DFT results

Calculations on the SnZnCuAgTe$_4$(123) surface (I$\bar{4}$) with r2SCAN+rVV10 (remark: may be polar) yield a specific surface energy of 0.50 J m⁻².

With DFT (r2SCAN), we obtain for the AlSc$_2$(10$\bar{1}$2) surface (P6$_3$/mmc) a specific surface energy of 1.44 J m⁻².

With DFT (r2SCAN), we obtain for the (100) surface of Li3Au13 (Amm2) a specific surface energy of 0.95 J m⁻².

With DFT (r2SCAN), we obtain for the CuK$_2$P(100) surface (Cmcm) a specific surface energy of 0.30 J m⁻².

Calculations on the B2 ZnRh(211) surface with DFT (r2SCAN) yield a specific surface energy of 2.12 J m⁻².

Calculations on the (110) surface of Sr2AlNbO6 (Fm-3m) with DFT (r2SCAN) yield a specific surface energy of 1.47 J m⁻².

With DFT (r2SCAN), we obtain for the (010) surface of Mg2Ta2O7 (C2/m) a specific surface energy of 0.83 J m⁻².

With r2SCAN+rVV10, we obtain for the Li$_5$PSe$_4$Cl$_2$(111) surface (Cm) a specific surface energy of 0.41 J m⁻².

With r2SCAN+rVV10, we obtain for the Ru$_3$W(0001) surface (P6$_3$/mmc) a specific surface energy of 2.99 J m⁻².

Calculations on the V$_4$Si$_2$C(111) surface (Pbam) with DFT (r2SCAN) yield a specific surface energy of 2.66 J m⁻².

Calculations on the (110) surface of AgCuCdSiTe4 (I-4) with DFT (r2SCAN) (remark: may be polar) yield a specific surface energy of 0.39 J m⁻².

Calculations on the (01-18) surface of CaTiO3 (R-3c) with DFT (r2SCAN) yield a specific surface energy of 1.23 J m⁻².

With DFT (r2SCAN), we obtain for the FeMo$_5$V$_6$(123) surface (Immm) a specific surface energy of 2.83 J m⁻².

Calculations on the (102) surface of Y2Si3O3N4 (P-421m) with DFT (r2SCAN) yield a specific surface energy of 1.83 J m⁻².

With DFT (r2SCAN), we obtain for the PtSc$_2$(210) surface (Pnma) a specific surface energy of 1.49 J m⁻².

Calculations on the (110) surface of AgCuZnGeTe4 (I-4) with r2SCAN+rVV10 (remark: perhaps lowered by a distortion) yield a specific surface energy of 0.48 J m⁻².

With DFT (r2SCAN), we obtain for the Sc$_2$MgO$_4$(100) surface (Cmce) a specific surface energy of 0.80 J m⁻².

Calculations on the (10-10) surface of TlSc4N3 (P63/mmc) with DFT (r2SCAN) yield a specific surface energy of 1.45 J m⁻².

Calculations on the In$_2$ZnGeN$_4$(110) surface (I$\bar{4}$2m) with DFT (r2SCAN) yield a specific surface energy of 1.66 J m⁻².

Calculations on the Nb$_2$Bi$_2$SrO$_9$(105) surface (I4/mmm) with DFT (r2SCAN) (remark: perhaps lowered by a distortion) yield a specific surface energy of 1.11 J m⁻².

Calculations on the La$_2$SeF$_4$(01$\bar{1}$2) surface (R$\bar{3}$m) with DFT (r2SCAN) yield a specific surface energy of 0.79 J m⁻².

With r2SCAN+rVV10, we obtain for the (101) surface of chalcopyrite ZnGeSb2 (I-42d) a specific surface energy of 0.74 J m⁻².

Calculations on the rock-salt BiSc(100) surface (Fm$\bar{3}$m) with DFT (r2SCAN) yield a specific surface energy of 0.53 J m⁻².

With r2SCAN+rVV10, we obtain for the Sn$_2$CdMgP$_4$(103) surface (I$\bar{4}$) (remark: may be polar) a specific surface energy of 0.96 J m⁻².

Calculations on the MnP-type WP(210) surface (Pnma) with DFT (PBEsol) yield a specific surface energy of 2.06 J m⁻².

With DFT (r2SCAN), we obtain for the (01-18) surface of Ta6Zn7 (R-3m) a specific surface energy of 2.47 J m⁻².

With r2SCAN+rVV10, we obtain for the (110) surface of WF6 (Pnma) a specific surface energy of 0.14 J m⁻².

With DFT (r2SCAN), we obtain for the Pd$_7$Mo(311) surface (Fm$\bar{3}$m) a specific surface energy of 1.80 J m⁻².

With r2SCAN+rVV10, we obtain for the (001) surface of AgCd2AlSe4 (I-42m) a specific surface energy of 0.55 J m⁻².

With DFT (r2SCAN), we obtain for the Ta$_3$TiB$_4$(22$\bar{1}$) surface (Cm) a specific surface energy of 3.37 J m⁻².

With DFT (r2SCAN), we obtain for the (10-10) surface of Ca2Co12P7 (P-6) a specific surface energy of 1.71 J m⁻².

Calculations on the orthorhombic TeF$_6$(010) surface with r2SCAN+rVV10 yield a specific surface energy of 0.11 J m⁻².